DFT results

According to r²SCAN+U, Ag2NiNpO6 (R-3) has an average net Bader charge per Ag atom of 0.83 e, an average net Bader charge per Ni atom of 1.44 e, an average net Bader charge per Np atom of 2.88 e and an average net Bader charge per O atom of -1.00 e.
According to r²SCAN+rVV10, Na₂ZnPo₂ (Ibam, #72) has an average net Bader charge per Na atom of 0.84 e, an average net Bader charge per Zn atom of 0.38 e and an average net Bader charge per Po atom of -1.03 e.
According to r²SCAN+rVV10, SrPtH₂Cl₈ (P1̄, #2) has an average net Bader charge per Sr atom of 1.65 e, an average net Bader charge per Pt atom of 1.08 e, an average net Bader charge per H atom of 0.40 e and an average net Bader charge per Cl atom of -0.44 e.
At the r²SCAN+rVV10 level, C₁₈H₁₄OS₂ (P1̄, #2) shows an average net Bader charge per C atom of -0.01 e, an average net Bader charge per H atom of 0.06 e, an average net Bader charge per O atom of -1.15 e and an average net Bader charge per S atom of 0.26 e.
According to r2SCAN, Sc₂Au₃In₅ (Cmc2₁, #36) has an average net Bader charge per Sc atom of 1.56 e, an average net Bader charge per Au atom of -1.45 e and an average net Bader charge per In atom of 0.24 e.
At the r²SCAN+U level, TiGeMoO₆ (P3̄1c, #163) shows an average net Bader charge per Ti atom of 2.40 e, an average net Bader charge per Ge atom of 2.54 e, an average net Bader charge per Mo atom of 2.46 e and an average net Bader charge per O atom of -1.23 e.
At the r²SCAN+U level, MnNpBr5 (C2/c) shows an average net Bader charge per Mn atom of 1.34 e, an average net Bader charge per Np atom of 2.02 e and an average net Bader charge per Br atom of -0.67 e.
At the r2SCAN level, CoNiCuAl (F-43m) shows an average net Bader charge per Co atom of -0.73 e, an average net Bader charge per Ni atom of -0.96 e, an average net Bader charge per Cu atom of -0.15 e and an average net Bader charge per Al atom of 1.84 e.
According to r²SCAN+rVV10, K₃LuCl₆ (R3̄, #148) has an average net Bader charge per K atom of 0.87 e, an average net Bader charge per Lu atom of 2.14 e and an average net Bader charge per Cl atom of -0.79 e.
According to r²SCAN+rVV10, Sr₃SbP (P2₁/c, #14) has an average net Bader charge per Sr atom of 1.37 e, an average net Bader charge per Sb atom of -2.05 e and an average net Bader charge per P atom of -2.07 e.
At the r2SCAN level, NbP3O9 (Cc) shows an average net Bader charge per Nb atom of 2.23 e, an average net Bader charge per P atom of 3.90 e and an average net Bader charge per O atom of -1.55 e.
At the r2SCAN level, NaAg(CO₃)₂ (R3̄, #148) shows an average net Bader charge per Na atom of 0.90 e, an average net Bader charge per Ag atom of 1.30 e, an average net Bader charge per C atom of 2.38 e and an average net Bader charge per O atom of -1.16 e.
At the r2SCAN level, Y₂W₂O₉ (P2₁/c, #14) shows an average net Bader charge per Y atom of 2.32 e, an average net Bader charge per W atom of 3.11 e and an average net Bader charge per O atom of -1.21 e.
According to r2SCAN, Bi2MgO6 (P42/mnm) has an average net Bader charge per Bi atom of 2.65 e, an average net Bader charge per Mg atom of 1.77 e and an average net Bader charge per O atom of -1.18 e.
According to r2SCAN, Ca₃Mg₂Ni₂As₄ (P3̄m1, #164) has an average net Bader charge per Ca atom of 1.44 e, an average net Bader charge per Mg atom of 1.59 e, an average net Bader charge per Ni atom of -0.27 e and an average net Bader charge per As atom of -1.74 e.
According to r2SCAN, Y₂Cu₅Zn₅ (Pmmm, #47) has an average net Bader charge per Y atom of 1.68 e, an average net Bader charge per Cu atom of -0.45 e and an average net Bader charge per Zn atom of -0.23 e.